Crystal & Symmetry & Functional & Formation energy from the elements [eV per atom] \\
\hline
Pd$_2$AgGa & #139 & DFT-r2SCAN & -0.4 \\
Cs$_5$MnO$_4$ & #2 & DFT-r2SCAN & -1.4 \\
Cs3TaS4 & Pnma & r²SCANh & -1.6 \\
CsLiPb2 & Fd-3m & DFT-PBE & -0.2 \\
cobalt antimony sulfide & #198 & DFT-r2SCAN & -0.3 \\
ZrNb$_3$ & #123 & DFT-r2SCAN & 0.0 \\
LaPtSn & #194 & DFT-r2SCAN & -1.1 \\
YHg$_2$ & #191 & DFT-PBE & -0.4 \\